a mean-field microkinetic model on optB88-vdW//rev-vdW-DF2 (worse than guessing on published processes) run on Cu growth on Cu(111) by thermal ALD with Cu(hfac)2 and NH3 pulses, in that order, doses: 10 Pa for 2 s then 100 Pa for 10 s, with 5 s purges, hfac: hexafluoroacetylacetonate (remark: this model missed its lab check; the precursor already loosens a ligand as it lands; the model has no sink for the precursor's carbon, so any that stays limits growth; saturation is unsure, as dense layers rebuild the surface; no growth of Cu, with solid C favoured; that may be false, as this functional puts deposition too far uphill) finished: net areal density of Cu atoms added per cycle at 100 °C = 0.00 atoms/nm², net areal density of Cu atoms added per cycle at 200 °C = 0.00 atoms/nm², net areal density of Cu atoms added per cycle at 300 °C = 0.00 atoms/nm², net areal density of Cu atoms added per cycle at 400 °C = 0.00 atoms/nm²